V_O defect in amorphous In-Ga-Zn oxide, In/Ga/Zn = 2/1/3, N = 162 atoms, sample 7, E_F − E_CBM = 0, with respect to ½O2; HISS (remark: a learned potential made the glass; not checked against measurements); formation energy of the most stable site plus percolation barrier for migration, charge +2 4.87 eV
α-cristobalite SiO2(101) with 4.9 single silanols per nm², band of the bend of OH bonded to Si (mixed with the motion of the slab's own bonds; Si-O stretch of OH bonded to Si; the higher in wavenumber of 2 such; 5 modes per cell) at the reacting site before the step O-H* + Si(nPr)(OMe)3 → O-Si(nPr)(OMe)2* + MeOH, 1.6 nm² cell; rev-vdW-DF2 (remark: not checked against measurements); per-cell infrared absorption intensity for light polarized normal to the surface 100 km/mol
Sn at the Σ = 9 (114)[1-10] symmetric tilt grain boundary in bcc Mo, dopant on Mo site, 4.75 dopant atoms/nm²; PBEsol + Landauer transport (remark: the same calculation in r2SCAN missed its lab check on pure metals' clean boundaries; may not be converged); RA_doped − RA_clean 0.281 fΩ m²; specific resistance (resistance × area) 1.12 fΩ m²; mean electron reflectivity 58.6 %; G/A (Landauer) 0.5235 ×10¹⁵ S/m²
In2Bi [P63/mmc, No. 194], r2SCAN-relaxed structure; HSE06 + Boltzmann transport with a constant mean free path (remark: the same calculation in r2SCAN missed its lab check; without dispersion, so weakly bound layers or chains may lie too far apart); Hall carrier density at 295 K from the absolute value of the average Hall coefficient 1.51 ×10²² cm⁻³; Hall-effect mobility at 295 K per nm of carrier mean free path 3.06 cm² V⁻¹ s⁻¹
ZnInGaO4 [R3m, No. 160], Au(Zn), best-case growth conditions for incorporation, μ_Au = 0 eV and μ_Zn = -2.18 eV with the elemental standard states as zero; r2SCAN with HSE06 band edges (remark: not checked against measurements); defect formation energy at the valence band maximum (q = +2) 0.07 eV; defect formation energy at the valence band maximum (q = +1) 0.75 eV; defect formation energy at the valence band maximum (q = 0) 2.79 eV; defect formation energy at the valence band maximum (q = -1) 5.22 eV; formation energy for E_F in the middle of the band gap 2.26 eV
aqueous-phase [Bi(C2H5NO2)(OH)(H2O)3]2+, distorted pentagonal pyramidal, singlet, ligand bound by 2 carboxyl O, protonated at amine N; ligand, in any protonation state: glycinate; ωB97M-V/SMD//B3LYP-D4 with no outer waters; ε_HOMO -10.741 eV; lowest unoccupied molecular orbital (LUMO) energy (state may be diffuse) 0.558 eV; continuum solvation energy -868.0 kJ/mol; dipole moment relative to the centre of mass 14.94 D
a 5-layer stack of MoS2 in AbA BcB CaC AbA CaC stacking, sites lettered from the bottom, anions in capitals; rev-vdW-DF2 (remark: not checked against measurements); V_2 − V_1 (mean electrostatic potential at each layer's atoms, layers numbered from the bottom) -52.9 mV; V_3 − V_2 (mean electrostatic potential at each layer's atoms, layers numbered from the bottom) -63.0 mV; V_4 − V_3 (mean electrostatic potential at each layer's atoms, layers numbered from the bottom) -61.5 mV; V_5 − V_4 (mean electrostatic potential at each layer's atoms, layers numbered from the bottom) 51.1 mV
a-HfO2 with OH coverage of 6.7 nm⁻², N atom (bonded to 2 C and Hf, and to Hf of the surface) of intact adsorbed HfCp(NMe2)3, θ = 0.84 nm⁻²; r2SCAN on r2SCAN+rVV10 geometries (remark: one small patch, and a learned potential made the glass; at best metastable, as a reacted form is lower; a bond of the surface opens); Bader atomic charge q(N) in the electronic ground state -1.26 e; Bader atomic charge q(N) in the core-hole final state, hole charge counted -1.19 e; screening electrons gained by the adsorbate with the core hole (Bader count, which overstates charge transfer) 0.16
(Al, H) co-doped rutile TiO2 (1 Ti-site Al and 1 interstitial H in 8 f.u.), lowest-energy config. found, fully strained (101) epi film on MoO2, SG P1; PBEsol (remark: not checked against measurements; for one orientation of the dopants); lowest Γ-point optical phonon frequency (25-atom cell, no LO-TO splitting) 63 1/cm; frequency of the hardest optical Γ mode in the 25-atom cell with no LO-TO correction 3429 1/cm
amorphous In-Ga-Zn oxide (In:Ga:Zn = 1:1:2), O atom (bonded to 2 Ga and 2 Zn at 1.86 to 2.18 Å), defect-free, quenched sample 3; LAK on r2SCAN geometries (remark: such values missed their lab check; a learned potential made the glass); ¹⁷O C_Q -2.59 MHz
Ti(NH2)Cl4(ads) → Ti(NH)Cl4(ads) + H(ads) on TiN(100) with mixed N/Ti termination; RPBE//rev-vdW-DF2; activation energy from the adsorbed reactant 1.39 eV
rutile-type TiO2 with 5 Zr substituted for Ti per 8 formula units, single SQS, zero stress, space group Imm2, ideal rutile axes with a ≤ b; r2SCAN+rVV10 (remark: not checked against measurements); unit-cell dimension a 4.771 Å; lattice parameter b 4.771 Å; cell parameter along the c axis 3.142 Å; cell volume per formula unit 35.76 Å^3; maximum deviation of the cell angles from 90° 0.5 deg